DFT results

| Formula | Space group | System | Theory | Remark | Result |
|---|---|---|---|---|---|
| Cr₁.₂₅W₃.₇₅Si₃ | I4/mcm | random substitutional alloy | r2SCAN | - | average magnitude of the local Cr spin moment (atomic spheres) 1.86 Bohr magnetons |
| Y₀.₂₅La₀.₇₅CoO₃ | Pnma | random substitutional alloy | r2SCAN+U | - | average magnitude of the local Co spin moment (atomic spheres) 2.90 Bohr magnetons; average magnitude of the local O spin moment (atomic spheres) 0.05 Bohr magnetons |
| La₂Cu₀.₂₅Pd₀.₇₅O₄ | I4/mmm | random substitutional alloy | r2SCAN | - | average magnitude of the local Cu spin moment (atomic spheres) 0.50 Bohr magnetons |
| Mn0.25Hf0.75CoGe | Pnma | random alloy | r2SCAN | - | average magnitude of the local Mn spin moment (atomic spheres) 3.84 Bohr magnetons; average magnitude of the local Co spin moment (atomic spheres) 0.93 Bohr magnetons |
| GdTi₀.₂₅Cr₀.₇₅O₃ | Pnma | random substitutional alloy | r2SCAN+U | - | average magnitude of the local Gd spin moment (atomic spheres) 6.85 Bohr magnetons; average magnitude of the local Cr spin moment (atomic spheres) 2.38 Bohr magnetons; average magnitude of the local Ti spin moment (atomic spheres) 0.63 Bohr magnetons |
| SrTi₀.₅Ru₀.₅O₃ | Pm3̄m | random substitutional alloy | r2SCAN | - | average magnitude of the local Ru spin moment (atomic spheres) 1.11 Bohr magnetons; average magnitude of the local O spin moment (atomic spheres) 0.09 Bohr magnetons |
| Mn0.25Y0.75CoGe | Pnma | random alloy | r2SCAN | One of its two starts of the spins gave no result, and may have been far lower, so its energies are only upper limits | average magnitude of the local Mn spin moment (atomic spheres) 3.99 Bohr magnetons; average magnitude of the local Co spin moment (atomic spheres) 1.18 Bohr magnetons |
| Ni₀.₇₅Cr₀.₂₅O | Fm3̄m | random substitutional alloy | r2SCAN+U | The cell didn't keep the structure that is given, since it was strained by 4%, so its values are those of a distorted form | average magnitude of the local Cr spin moment (atomic spheres) 3.09 Bohr magnetons; average magnitude of the local Ni spin moment (atomic spheres) 1.65 Bohr magnetons |
| GdTi₀.₈₇₅Sc₀.₁₂₅O₃ | Pnma | random substitutional alloy | r2SCAN+U | - | average magnitude of the local Gd spin moment (atomic spheres) 6.83 Bohr magnetons; average magnitude of the local Ti spin moment (atomic spheres) 0.66 Bohr magnetons |
| LaTi₀.₃₇₅Ga₀.₆₂₅O₃ | Pnma | random substitutional alloy | r2SCAN+U | - | average magnitude of the local Ti spin moment (atomic spheres) 0.65 Bohr magnetons |
| Gd₀.₅Sc₀.₅AlO₃ | Pnma | random substitutional alloy | r2SCAN | - | average magnitude of the local Gd spin moment (atomic spheres) 6.84 Bohr magnetons |
| Ta₀.₅Cr₀.₅ | Im3̄m | random substitutional alloy | r2SCAN | - | average magnitude of the local Ta spin moment (atomic spheres) 0.18 Bohr magnetons; average magnitude of the local Cr spin moment (atomic spheres) 2.11 Bohr magnetons |
| Ga₀.₆₂₅Fe₀.₃₇₅P | F4̄3m | random substitutional alloy | r2SCAN | - | average magnitude of the local Fe spin moment (atomic spheres) 3.25 Bohr magnetons |
| V₀.₅Fe₀.₅ | Im3̄m | random substitutional alloy | r2SCAN | - | average magnitude of the local Fe spin moment (atomic spheres) 2.39 Bohr magnetons; average magnitude of the local V spin moment (atomic spheres) 0.75 Bohr magnetons |
| CaBiRu2O7 | Fd-3m | random alloy | r2SCAN | - | average magnitude of the local Ru spin moment (atomic spheres) 1.16 Bohr magnetons |
| (Gd₀.₈₇₅Y₀.₁₂₅)₂Ti₂O₇ | Fd3̄m | random substitutional alloy | r2SCAN | - | average magnitude of the local Gd spin moment (atomic spheres) 6.82 Bohr magnetons |
| BiFe₀.₁₂₅Al₀.₈₇₅O₃ | R3c | random substitutional alloy | r2SCAN+U | - | average magnitude of the local Fe spin moment (atomic spheres) 3.93 Bohr magnetons |
| Mo₀.₇₅Pt₀.₂₅S₂ | R3m | random substitutional alloy | r2SCAN+rVV10 | The cell didn't keep the structure that is given, since its atoms lie 0.32 Å (rms) from their sites, so its values are those of a distorted form | average magnitude of the local Mo spin moment (atomic spheres) 0.09 Bohr magnetons |
| Ti₀.₉₃₈Ir₀.₀₆₂O₂ | Pbca | random substitutional alloy | r2SCAN | - | average magnitude of the local Ir spin moment (atomic spheres) 0.44 Bohr magnetons |
| (Bi₀.₇₅V₀.₂₅)₂Te₃ | R3̄m | random substitutional alloy | r2SCAN+rVV10 | - | average magnitude of the local V spin moment (atomic spheres) 2.23 Bohr magnetons; average magnitude of the local Te spin moment (atomic spheres) 0.07 Bohr magnetons |
| Cu₂Zn₀.₇₅Fe₀.₂₅SiS₄ | Pmn2₁ | random substitutional alloy | r2SCAN | - | average magnitude of the local Fe spin moment (atomic spheres) 3.21 Bohr magnetons |
| Zn(V₀.₇₅Cr₀.₂₅)₂O₄ | I4₁/a | random substitutional alloy | r2SCAN+U | - | average magnitude of the local Cr spin moment (atomic spheres) 2.42 Bohr magnetons; average magnitude of the local V spin moment (atomic spheres) 1.50 Bohr magnetons |
| Al₃.₅Fe₀.₅C₃ | R3̄m | random substitutional alloy | r2SCAN | - | average magnitude of the local Fe spin moment (atomic spheres) 3.09 Bohr magnetons |
| Fe₀.₂₅Co₀.₇₅Sn₂ | I4/mcm | random substitutional alloy | r2SCAN | - | average magnitude of the local Co spin moment (atomic spheres) 0.66 Bohr magnetons; average magnitude of the local Fe spin moment (atomic spheres) 2.52 Bohr magnetons |